[r²SCAN] orthorhombic Mg3Cu4P4 (space group Immm): nearest-neighbour Cu–P distance = 2.32 Å, nearest-neighbour Mg–P distance = 2.70 Å
[r²SCAN] cubic ScTaRh6 (space group Fm-3m): nearest-neighbour Sc–Rh distance = 2.74 Å, nearest-neighbour Ta–Rh distance = 2.74 Å
[r²SCAN] monoclinic Y2Co2Al (space group C2/c): shortest Co–Co bond length = 2.27 Å, nearest-neighbour Co–Al distance = 2.54 Å, nearest-neighbour Y–Co distance = 2.87 Å
[r²SCAN] rhombohedral zinc hexafluorozirconate (ZnZrF6) (space group R-3): nearest-neighbour Zn–F distance = 2.02 Å, nearest-neighbour Zr–F distance = 2.02 Å
[r²SCAN] rhombohedral Ca4Zn3Ga (space group R-3m): nearest-neighbour Ca–Zn distance = 3.15 Å, nearest-neighbour Ca–Ga distance = 3.16 Å
[r²SCAN] tetragonal ordered Hf0.25Ti0.75Mn (space group P4/mmm): nearest-neighbour Ti–Mn distance = 2.66 Å, nearest-neighbour Hf–Mn distance = 2.79 Å
[r²SCAN+U+rVV10] TlMnBrCl2 (space group P4/mmm): nearest-neighbour Mn–Cl distance = 2.48 Å, nearest-neighbour Mn–Br distance = 2.67 Å, nearest-neighbour Tl–Br distance = 3.51 Å
[r²SCAN+U] GaCrTiO6 (space group P42nm): nearest-neighbour Cr–O distance = 1.83 Å, nearest-neighbour Ti–O distance = 1.90 Å, nearest-neighbour Ga–O distance = 1.94 Å